Calculated properties

K₂Cu₂ZrS₄ (C2/m), V_{S}⁰ defect
functional: r2SCANh
change of the net moment by a vacancy: 0.00 μB

Cu₄TiTe₄ (I-42m), V_{Cu}⁰ defect
functional: r²SCAN
change of the net moment by a vacancy: 0.00 μB

Bi₄Ta₂O₁₁ (P-1), V_{O}⁰ defect
functional: r²SCAN
change of the net moment by a vacancy: 0.00 μB

CaBe₂N₂ (I4/mcm), V_{N}⁰ defect
functional: r²SCAN
change of the net moment by a vacancy: 1 μB

K₂ZnSe₂ (Ibam), V_{Se}⁰ defect
functional: r2SCAN+rVV10
change of the net moment by a vacancy: 0.00 μB

sulvanite-type copper tantalum telluride, V_{Cu}⁰ defect
functional: r2SCAN+rVV10
change of the net moment by a vacancy: 0.00 μB

Ba₂ZnS₃ (Pnma), V_{Zn}⁰ defect
functional: r²SCAN
change of the net moment by a vacancy: 0.00 μB

tetraarsenic tetraselenide (P2₁/c), V_{Se}⁰ defect
functional: r2SCAN+rVV10
change of the net moment by a vacancy: 0.00 μB

spinel cobalt rhodite, V_{O}⁰ defect
functional: PBE0
change of the net moment by a vacancy: 0.00 μB

MgV4O9 (P4/n), neutral V vacancy
functional: r2SCAN+U
change of the net moment by a vacancy: 3 μB

NaLa2RuO6 (P21/c), neutral O vacancy
functional: r²SCAN
change of the net moment by a vacancy: 1.98 μB

lutetium orthovanadate (Cmcm), Vac_{V}⁰ defect
functional: r²SCAN
change of the net moment by a vacancy: 1 μB